Calculated properties

intermetallic YPd2Al9 (I4_1/amd, No. 141) by r²SCAN → abs. cross section per particle volume (small sphere in water, 400–700 nm) 11 μm²/μm³, abs. cross section per particle volume (small sphere in water, 700–1350 nm) 2.9 μm²/μm³
A15 Nb3Pb (Pm-3n) by r²SCAN → abs. cross section per particle volume (small sphere in water, 400–700 nm) 11 μm²/μm³, abs. cross section per particle volume (small sphere in water, 700–1350 nm) 4.0 μm²/μm³